Computed values

At the r2SCAN+rVV10 level, an antiparallel bilayer of Bi2Te3 midway between AbCaB CbAcB and AbCaB AcBaC stacking (stacking listed bottom to top, anions in uppercase) (remark: not checked against measurements) shows an energy relative to AbCaB CbAcB stacking of 29.53 meV per unit cell and an interlayer distance between facing atomic planes of 3.265 angstrom.